r²SCAN+rVV10 predicts that monoclinic As₂Se₃(010) covered by cubic SrS(100) has a work of separation of 0.357 J/m2, a shortest film–substrate distance of 3.03 Å and an interfacial dipole of -0.445 eV.
r²SCAN+rVV10 predicts that hexagonal GaN(112̄0) covered by cubic PdCu₃(110) (remark: this method failed a lab check: work of separation) has a work of separation of 1.98 J/m2.
r²SCAN+rVV10 predicts that Pm-3m K3OI(100) on Fm-3m CaS(100), fit 2 has a work of separation of 0.597 J/m2, a shortest film–substrate distance of 2.24 Å and an interfacial dipole of -2.22 eV.
r²SCAN+rVV10 gives chalcopyrite CuAlTe₂(001) covered by tetragonal AcOBr(001) a work of separation of 0.152 J/m2, a shortest film–substrate distance of 3.69 Å and an interfacial dipole of 0.0994 eV.
r²SCAN+rVV10 gives hexagonal Na₃P(0001) covered by hexagonal AuSn(101̄1), fit 3 (remark: this method failed a lab check: work of separation) a work of separation of 1.36 J/m2.
r²SCAN+rVV10 gives orthorhombic CuSe₂(101) covered by tetragonal Ni₃P(110) a work of separation of 1.52 J/m2, a shortest film–substrate distance of 2.29 Å and a contact potential difference Φ(Ni₃P) − Φ(CuSe₂) of -0.366 eV.
r²SCAN+rVV10 gives hexagonal YCuO₂(112̄0) covered by orthorhombic CuSbS₂(001) a work of separation of 0.930 J/m2, a shortest film–substrate distance of 2.30 Å and an interfacial dipole of 1.16 eV.
r²SCAN+rVV10 gives hexagonal BaAgSb(112̄0) covered by tetragonal AlInAs₂(112) [zincblende (110)] a work of separation of 0.740 J/m2, a shortest film–substrate distance of 2.59 Å and an interfacial dipole of 1.14 eV.